- rhombohedral perovskite BiAlO3: DFT-PBEsol electron band mass 0.40 m0
- Ga2Ti2O7 (C2/m): DFT (LDA) electron band mass 1.27 m0
- Ga2InPAs2 (Imm2): DFT (r2SCAN) electron band mass 0.06 m0
- InGaAl4As4P2 (Cm): DFT-PBEsol (remark: doubtful) electron band mass 0.12 m0
- Mg2Ti2Ir2InAl (P-4m2): WC (remark: doubtful) electron band mass 1.02 m0
- trigonal selenium (P3121), [11-20], [0001] shear strain component = +3%: DFT-PBEsol electron band mass 0.29 m0
- SeBr3 (Cm), in the unit cell of TeBr3: r²SCAN+D3(BJ) (remark: doubtful) electron band mass 1.86 m0
- C6H4FN3 (Fdd2): HSE06+D3(BJ) electron band mass 3.87 m0